Calculated properties

Calculations on β-K2CO3 with PBEsol+D3(BJ) yield a me* of 0.58 m_0.
Calculations on Sr2ScTaO6 (space group No. 25) with DFT (PBEsol) (remark: doubtful) yield a me* of 0.46 m_0.